First-principles data

PBEsol run on SrC2 in C2/m, monoclinic finished: computed smallest direct gap = 2.490 eV
rVV10 run on C2H3N5O2 in P2_12_12_1, orthorhombic finished: computed smallest direct gap = 3.494 eV